Simulation summary

Task: estimate the PBEsol+SOC result for KGdO2 (R-3m).
Answer: magnetic moment 1.74 μB/atom

Q: What does PET-OMat-S (machine-learned potential) give for Cl8 Pb1 Sr1 Zn2 (I4̄, No. 82)?
A: The volume is 26.3 Å³/atom.

Task: estimate the PBEsol result for Cd2 In1 Li1 Se4 (I4̄2m, No. 121) (+3% biaxial strain in the (001) plane).
Answer: electron effective mass 0.12 m_e

Q: What does r2SCAN give for Sc3Te2Se2 (C2/m)?
A: The formation energy is -1.71 eV/atom.

Q: What does PBEsol+D3(BJ) give for In2 O1 S5 Si2 (Cm, No. 8) (remark: doubtful: it includes the strain energy of another functional's geometry)?
A: The formation energy is -0.85 eV/atom.

Task: estimate the r2SCAN result for In1 Ni1 Sn1 (P4mm, No. 99) (at 4 GPa).
Answer: volume 18.4 Å³/atom

Task: estimate the sX-LDA result for an atomically thin sheet of Se1 Sn2 Te1.
Answer: ionization potential 4.30 eV

Task: estimate the PBEsol result for Ag1 Au1 Ga2 S4 (P222₁, No. 17).
Answer: volume 20.8 Å³/atom

Task: estimate the MACE-MPA-0 (machine-learned potential) result for Ge2 Lu1 Mn1 Ru1 (I4̄m2, No. 119).
Answer: elastic constant C44 51.70 GPa, Poisson's ratio (Hill average) 0.356, longitudinal speed of sound in a polycrystal 4.526 km/s, transverse speed of sound in a polycrystal 2.141 km/s and elastic Debye temperature 279.4 K

Task: estimate the r2SCAN result for Bi1 Br1 Ca4 Te2 (P2, No. 3).
Answer: hole mass (harmonic mean over directions) 0.576 m_e and energy relative to the I4/mmm order 8.610 meV/atom

Q: What does PBEsol give for Ti2VPt (Ama2)?
A: The density of states within about 0.2 eV of the Fermi level is 0.840 states/eV per atom.

Q: What does PBEsol give for Br1 Na6 O5 P1 (F4̄3m, No. 216)?
A: The shear modulus (Hill average) is 15.58 GPa, the Young's modulus (Hill average) is 41.67 GPa, the elastic constant C11 is 61.49 GPa, the elastic constant C12 is 33.23 GPa and the elastic constant C44 is 16.63 GPa.